First-principles data

formula & space group & system & method & remark & result \\
\hline
V$_4$GaO$_8$ & F$\bar{4}$3m & - & DFT-r2SCAN & - & formation energy -2.41 eV/atom \\
SiC & Cm & - & PW91 & - & density of states within about 0.2 eV of the Fermi level 0.168 states/eV per atom \\
TiTaSiGe & Pmmm & - & rev-vdW-DF2 & - & density of states within about 0.2 eV of the Fermi level 0.527 states/eV per atom \\
NbW2MoSe8 & Pmm2 & - & rev-vdW-DF2 & - & formation energy -0.66 eV/atom \\
θ-dinickel silicide & P6$_3$/mmc & - & DFT-PBEsol & - & density of states within about 0.2 eV of the Fermi level 0.578 states/eV per atom \\
Co2NiCu & Pmm2 & - & DFT-PBEsol & - & lattice constant a 2.461 Å; lattice constant b 4.059 Å; lattice constant c 4.254 Å; density 9.382 g/cm³; mean distance to the nearest neighbour 2.447 Å; shortest distance from Ni to its first shell of neighbours 2.454 Å \\
MgAl$_2$HfO$_6$ & P4/mmm & - & DFT-r2SCAN & - & calculated smallest direct gap 3.650 eV \\
arsenic telluride & - & free-standing 2D crystal, +0.8% biaxial strain in its plane & DFT-PBEsol & - & electron affinity 4.26 eV \\
Re$_3$B & Cmcm & +2% uniaxial strain along [100] & DFT-PBE & - & longest distance from B to its first shell of neighbours 2.260 Å; mean transverse strain -0.619 % \\
NaMnAs & P4/nmm & - & DFT-HSE06 & - & calculated band gap 1.53 eV \\
ordered PbHf$_{0.5}$Zr$_{0.5}$O$_3$ & P4mm & +1% biaxial strain in the (100) plane & DFT-PBEsol & - & lattice constant c 17.05 Å; density 8.965 g/cm³; mean distance to the nearest neighbour 2.134 Å; shortest distance from Pb to its first shell of neighbours 2.540 Å; longest distance from Pb to its first shell of neighbours 2.559 Å; strain normal to the (100) plane -0.647 % \\
ordered Ge$_{0.25}$Si$_{0.75}$O$_2$ & C2 & +1% biaxial strain in the (001) plane & DFT-PBEsol & - & hole mass (harmonic mean over directions) 2.384 m_e; energy relative to the unstrained cell 0.219 meV/atom; mean in-plane stress, positive in tension 0.513 GPa \\
GaAl$_2$N$_3$ & P3m1 & P3m1 order with 17% unlike pairs & PW91 & - & formation energy -1.28 eV/atom \\
α-lithium aluminate & R$\bar{3}$m & - & PBEsol+D3(BJ) & - & lowest optical phonon at the zone centre (negative if imaginary) 295.1 cm⁻¹ \\
InScAl$_4$N$_6$ & P3m1 & - & DFT-PBEsol & - & hole mass (harmonic mean over directions) 0.805 m_e \\
Na3AsS4 & P-421c & - & DFT-PBE & - & formation energy -0.77 eV/atom \\
ordered Cd$_{0.5}$Hg$_{0.5}$I$_2$ & P$\bar{4}$m2 & -2.25% biaxial strain in the (001) plane & PBE+D3 & - & volume 41.2 Å³/atom \\
ordered In$_{0.125}$Ga$_{0.875}$As & P3m1 & - & DFT (LDA) & - & formation energy -0.28 eV/atom \\
selenium & R$\bar{3}$ & - & PET-MAD-S 1.6 (machine-learned potential) & doubtful: it includes the strain energy of another functional's geometry & energy relative to the P3221 structure 17.10 meV/atom \\
antimony trisulfide & - & free-standing 2D crystal, +2% uniaxial strain in its plane, at right angles to a shortest lattice vector, other dimensions held & DFT-PBEsol & - & energy relative to the unstrained cell 0.232 meV/atom; uniaxial stress, positive in tension 0.260 N/m \\
Hf3TiN4 & Pm-3m & +1.5% uniaxial strain along [111], other dimensions held & SevenNet-l3i5 (machine-learned potential) & - & energy relative to the unstrained cell 3.126 meV/atom; uniaxial stress, positive in tension 5.893 GPa \\
ordered Si$_{0.5}$Ge$_{0.5}$ & Pmma & - & BLYP & - & volume 23.2 Å³/atom \\
BiSe$_3$ & R3m & - & PBE+D4 & - & density of states within about 0.2 eV of the Fermi level 0.704 states/eV per atom; mean Fermi velocity 6.171 10⁵ m/s \\
AgAuSn8 & C222 & - & DFT-r2SCAN & - & volume 25.6 Å³/atom \\